* 4H-SiC, complex of a P dopant on a C site and a vanadium dopant on a Si site, 4H polytype, charge +1, spin 1/2, on the quasi-cubic site of C and the quasi-cubic site of Si, about Cs symmetry, nucleus: Si with 4 C at 1.86 to 1.93 Å, 2.69 Å from the atom with the most spin, mean of 2 alike: HSE06 hybrid DFT (remark: the isotropic part lacks core polarization) Fermi-contact hyperfine coupling a for silicon-29 -28.0 MHz, anisotropic ²⁹Si hyperfine constant b (A∥ = a + 2b) -1.21 MHz